Relaxed structures from a DFT study of the reaction OH* + EtOH → OEt* + H2O (surface group's replacement) on hydroxylated anatase TiO2(001), with 4.7 terminal OH per nm²

They can include metastable forms and reference structures, such as a clean host or a free molecule. Learned potentials proposed many of the starting structures, and made any amorphous part.

A slab (C2H16O78Ti36), relaxed in r2SCAN+rVV10 with the first 63 atoms held:
132
Lattice="11.3252 0 0 0 11.3252 0 0 0 27.5" pbc="T T F"
H 8.209 0.358 6
H 1.219 0.565 6.51
H 5.074 3.08 6.616
O 7.602 0.597 6.709
H 11.316 2.146 6.725
O 0.296 0.587 6.818
O 3.492 0.589 6.821
H 3.692 1.567 6.768
H 7.426 2.144 6.76
O 11.254 3.138 6.788
O 4.137 3.077 6.883
O 7.269 3.125 6.881
O 0.017 5.879 7.621
O 3.733 5.895 7.627
O 7.56 5.909 7.598
O 11.28 9.149 7.622
O 3.805 9.166 7.598
O 7.571 9.197 7.658
Ti 11.31 4.165 8.206
Ti 3.755 10.856 8.22
Ti 7.536 10.867 8.233
Ti 3.772 4.221 8.28
Ti 7.527 4.213 8.252
Ti 11.322 10.812 8.269
Ti -0.001 7.499 8.414
Ti 3.772 7.538 8.405
Ti 7.549 7.511 8.417
O 9.453 11.131 8.65
O 5.666 11.151 8.643
O 1.91 3.917 8.657
O 9.411 4.004 8.693
O 5.644 4.198 8.778
O 5.663 7.532 8.775
O 9.434 7.519 8.785
O 1.884 7.566 8.78
O 1.871 10.9 8.752
O 3.765 3.738 10.233
O 7.541 3.722 10.218
O 11.323 3.737 10.187
O 7.551 11.246 10.197
O 11.315 11.25 10.237
O 3.781 11.277 10.204
O 3.774 7.502 10.328
O 7.546 7.479 10.333
O 11.324 7.494 10.337
Ti 1.874 3.714 10.639
Ti 9.431 3.734 10.633
Ti 5.655 11.305 10.639
Ti 9.438 11.298 10.65
Ti 5.659 3.75 10.664
Ti 1.887 7.501 10.727
Ti 5.658 7.518 10.728
Ti 9.437 7.51 10.728
Ti 1.89 11.271 10.658
O 1.876 1.839 11.058
O 5.665 1.846 11.06
O 9.434 1.844 11.06
O 1.883 5.615 11.093
O 5.657 5.632 11.125
O 9.435 5.617 11.103
O 1.894 9.389 11.119
O 5.66 9.404 11.093
O 9.427 9.398 11.096
O 5.651 11.299 12.627
O 9.433 11.282 12.608
O 1.887 3.728 12.672
O 5.653 3.73 12.691
O 9.427 3.723 12.684
O 1.876 7.511 12.67
O 5.667 7.52 12.698
O 9.427 7.507 12.694
O 1.89 11.293 12.657
Ti 1.883 9.416 13.04
Ti 5.656 9.418 13.031
Ti 9.433 9.404 13.03
Ti 5.654 1.846 13.11
Ti 9.431 1.834 13.076
Ti 1.892 1.863 13.104
Ti 1.877 5.614 13.098
Ti 5.658 5.595 13.12
Ti 9.434 5.581 13.125
O 3.771 9.42 13.43
O 7.547 9.445 13.429
O 11.319 9.414 13.433
O 0.001 1.828 13.507
O 7.546 1.847 13.521
O 3.776 5.632 13.535
O 11.315 5.603 13.549
O 3.765 1.835 13.554
O 7.538 5.627 13.571
O 9.442 1.414 14.967
O 5.676 1.603 15.048
O 1.89 6.027 14.998
O 1.884 9.367 14.99
O 5.661 9.421 14.979
O 9.43 9.418 14.984
O 1.855 1.698 15.088
O 5.635 5.782 15.124
O 9.437 5.8 15.099
Ti 7.546 9.424 15.346
Ti 3.771 9.421 15.351
Ti 11.321 9.393 15.354
Ti 3.778 1.433 15.544
Ti 7.559 1.396 15.489
Ti 11.318 1.384 15.465
Ti 0.008 6.076 15.526
Ti 3.764 6.099 15.496
Ti 7.547 6.061 15.542
O 7.54 7.739 16.112
O 3.817 7.77 16.138
O 0.035 11.043 16.129
O 3.75 11.05 16.137
O 11.281 7.766 16.158
O 7.532 11.033 16.16
O 7.804 2.518 16.842
O 10.939 2.541 16.852
H 7.643 3.499 16.939
O 0.269 5.023 16.937
O 3.404 5 16.932
O 3.838 2.462 16.962
H 3.75 3.452 17.028
H 0.062 4.044 16.976
H 9.993 2.548 17.089
O 7.549 5.065 17.066
H 2.462 5.005 17.185
H 5.908 6.831 18.307
C 7.567 5.464 18.447
H 8.33 6.239 18.568
H 5.453 5.174 18.739
C 6.204 5.95 18.881
H 7.877 4.587 19.021
H 6.229 6.223 19.937

A slab (C2H16O78Ti36), relaxed in r2SCAN+rVV10 with the first 63 atoms held:
132
Lattice="11.3252 0 0 0 11.3252 0 0 0 27.5" pbc="T T F"
H 8.209 0.358 6
H 1.219 0.565 6.51
H 5.074 3.08 6.616
O 7.602 0.597 6.709
H 11.316 2.146 6.725
O 0.296 0.587 6.818
O 3.492 0.589 6.821
H 3.692 1.567 6.768
H 7.426 2.144 6.76
O 11.254 3.138 6.788
O 4.137 3.077 6.883
O 7.269 3.125 6.881
O 0.017 5.879 7.621
O 3.733 5.895 7.627
O 7.56 5.909 7.598
O 11.28 9.149 7.622
O 3.805 9.166 7.598
O 7.571 9.197 7.658
Ti 11.31 4.165 8.206
Ti 3.755 10.856 8.22
Ti 7.536 10.867 8.233
Ti 3.772 4.221 8.28
Ti 7.527 4.213 8.252
Ti 11.322 10.812 8.269
Ti -0.001 7.499 8.414
Ti 3.772 7.538 8.405
Ti 7.549 7.511 8.417
O 9.453 11.131 8.65
O 5.666 11.151 8.643
O 1.91 3.917 8.657
O 9.411 4.004 8.693
O 5.644 4.198 8.778
O 5.663 7.532 8.775
O 9.434 7.519 8.785
O 1.884 7.566 8.78
O 1.871 10.9 8.752
O 3.765 3.738 10.233
O 7.541 3.722 10.218
O 11.323 3.737 10.187
O 7.551 11.246 10.197
O 11.315 11.25 10.237
O 3.781 11.277 10.204
O 3.774 7.502 10.328
O 7.546 7.479 10.333
O 11.324 7.494 10.337
Ti 1.874 3.714 10.639
Ti 9.431 3.734 10.633
Ti 5.655 11.305 10.639
Ti 9.438 11.298 10.65
Ti 5.659 3.75 10.664
Ti 1.887 7.501 10.727
Ti 5.658 7.518 10.728
Ti 9.437 7.51 10.728
Ti 1.89 11.271 10.658
O 1.876 1.839 11.058
O 5.665 1.846 11.06
O 9.434 1.844 11.06
O 1.883 5.615 11.093
O 5.657 5.632 11.125
O 9.435 5.617 11.103
O 1.894 9.389 11.119
O 5.66 9.404 11.093
O 9.427 9.398 11.096
O 5.647 11.299 12.625
O 9.438 11.283 12.608
O 1.888 3.729 12.672
O 5.654 3.73 12.689
O 9.428 3.725 12.685
O 1.881 7.509 12.672
O 5.67 7.519 12.7
O 9.427 7.507 12.695
O 1.89 11.293 12.657
Ti 1.884 9.416 13.038
Ti 5.656 9.419 13.029
Ti 9.436 9.406 13.028
Ti 5.651 1.845 13.106
Ti 9.43 1.836 13.075
Ti 1.891 1.864 13.102
Ti 1.882 5.615 13.103
Ti 5.665 5.594 13.12
Ti 9.431 5.585 13.129
O 3.771 9.421 13.427
O 11.321 9.411 13.43
O 7.548 9.455 13.42
O 0 1.83 13.506
O 7.544 1.843 13.515
O 3.784 5.637 13.541
O 3.763 1.838 13.553
O 7.539 5.63 13.573
O 11.318 5.61 13.552
O 9.441 1.417 14.966
O 5.672 1.589 15.042
O 1.896 6.003 15.008
O 1.885 9.36 14.989
O 5.661 9.434 14.974
O 9.432 9.423 14.98
O 1.853 1.697 15.087
O 5.646 5.741 15.139
O 9.438 5.797 15.103
Ti 3.771 9.419 15.347
Ti 7.546 9.429 15.334
Ti 11.322 9.392 15.351
Ti 3.775 1.431 15.542
Ti 7.554 1.39 15.479
Ti 11.317 1.383 15.461
Ti 0.011 6.072 15.525
Ti 3.774 6.088 15.503
Ti 7.541 6.053 15.56
O 7.538 7.746 16.077
O 3.826 7.763 16.123
O 0.036 11.041 16.125
O 3.742 11.047 16.136
O 11.28 7.763 16.156
O 7.536 11.035 16.163
O 7.778 2.524 16.829
O 10.939 2.538 16.854
H 7.59 3.497 16.906
O 0.25 5.025 16.948
O 3.838 2.461 16.956
H 3.764 3.452 17.036
H 0.064 4.043 16.976
O 3.429 5.003 16.953
H 9.992 2.537 17.082
O 7.615 5.094 17.102
H 2.495 5.018 17.229
H 9.336 7.027 18.07
H 9.18 4.556 18.309
C 8.276 5.171 18.373
C 8.628 6.583 18.771
H 7.739 7.211 18.82
H 7.601 4.711 19.1
H 9.095 6.563 19.758
